DFT results

Q: What does r²SCAN + SOC give for holes in YNbPt2Sn2 (Pmn21) (remark: The undoped crystal's own electrons and holes change the coefficient by 10 μV/K or more up to 10¹⁸ per cm³ at 600 K and up to 10¹⁹ at 900 K, and the second set's often at heavier doping and lower temperature too. Those values, of which some even have their sign reversed, hang on the gap, and on giving electrons and holes the same relaxation time. HSE06 gives these bands a gap of 0.93 eV)?
A: The (S²σ/τ)_max at room temperature is 6.4 ×10¹⁰ W/(m K² s), the (S²σ/τ)_max at T = 600 K is 12 ×10¹⁰ W/(m K² s) and the (S²σ/τ)_max at T = 900 K is 19 ×10¹⁰ W/(m K² s).

Task: estimate the r²SCAN + SOC result for holes in the valence band of 1T-S2Ti (remark: The undoped crystal's own electrons and holes change the coefficient by 10 μV/K or more up to 10¹⁹ per cm³ at 300 K, up to 10²⁰ at 600 K and up to 10²⁰ at 900 K, and the second set's often at heavier doping and lower temperature too. Those values hang on the gap, and on giving electrons and holes the same relaxation time. r2SCAN usually makes a gap too narrow. HSE06 gives these bands a gap of 0.57 eV).
Answer: (S²σ/τ)_max at room temperature 17 ×10¹⁰ W/(m K² s), (S²σ/τ)_max at T = 600 K 43 ×10¹⁰ W/(m K² s) and (S²σ/τ)_max at T = 900 K 66 ×10¹⁰ W/(m K² s)

Task: estimate the HSE06 + SOC result for holes in La2Al4O9 (Pbam) (remark: The holes are so heavy that they may hop rather than move in bands, which the calculation assumes).
Answer: (S²σ/τ)_max at room temperature 14 ×10¹⁰ W/(m K² s), (S²σ/τ)_max at T = 600 K 14 ×10¹⁰ W/(m K² s) and (S²σ/τ)_max at T = 900 K 15 ×10¹⁰ W/(m K² s)

Task: estimate the r²SCAN + SOC result for holes in the valence band of PbSe2 (#140) (remark: The undoped crystal's own electrons and holes change the coefficient by 10 μV/K or more up to 10²⁰ per cm³ at 300 K, up to 10²⁰ at 600 K and up to 10²⁰ at 900 K, and the second set's often at heavier doping and lower temperature too. Those values, of which some even have their sign reversed, hang on the overlap, and on giving electrons and holes the same relaxation time. r2SCAN can close a real gap. HSE06 gives these bands no gap).
Answer: (S²σ/τ)_max at room temperature 9.4 ×10¹⁰ W/(m K² s), (S²σ/τ)_max at T = 600 K 23 ×10¹⁰ W/(m K² s) and (S²σ/τ)_max at T = 900 K 37 ×10¹⁰ W/(m K² s)